With HSE06 hybrid DFT, we obtain for AgSnGaF6 (P312) (at 5 GPa) a calculated energy gap of 3.88 eV.

With DFT (PBEsol), we obtain for Ti2B (R-3m) a calculated energy gap of 0.00 eV.

With r²SCAN+D3(BJ), we obtain for Ga4S4TeSe (Imm2) (on the lattice of Al4S4TeSe) a calculated energy gap of 2.46 eV.

As measured, ZrO2 (phase not stated) has a band gap of 5.8 eV (gate oxide). With HSE06 hybrid DFT, we obtain for anatase-type ZrO2 (I41/amd) (-1.2% biaxial strain in the (110) plane) a calculated energy gap of 5.51 eV.

With HSE06 hybrid DFT, we obtain for Al8Ga (I4/mmm) a calculated energy gap of 0.00 eV.

Calculations on HfZrSe2Te2 (C2/m) (-2.4% biaxial strain in the (100) plane) with HSE06+D3(BJ) yield a calculated energy gap of 0.00 eV.

With r2SCAN meta-GGA, we obtain for Ti2TaW2N5 (P3m1) a calculated energy gap of 0.00 eV.

Calculations on In2Al2NSb3 (Amm2) with HSE06 hybrid DFT yield a calculated energy gap of 0.28 eV.